First-principles data

Q: What does HISS give for monoclinic scandium manganese fluoride (ScMnF₅) (C2/c) (remark: doubtful)?
A: The hole mass (harmonic mean over directions) is 2.247 m_e.

Task: estimate the r²SCAN result for InAl5N6 (P3m1) (-3% biaxial strain in the (0001) plane).
Answer: hole mass (harmonic mean over directions) 0.789 m_e and mean in-plane stress, positive in tension -14.43 GPa

Q: What does r2SCAN+D3(BJ) give for monoclinic SiSSe (P2₁/c) (-1% uniaxial strain along [001]) (remark: doubtful)?
A: The hole mass (harmonic mean over directions) is 1.639 m_e.

Q: What does r2SCAN+D3(BJ) give for Sb2S7 (P-1) (remark: doubtful)?
A: The hole mass (harmonic mean over directions) is 1.906 m_e.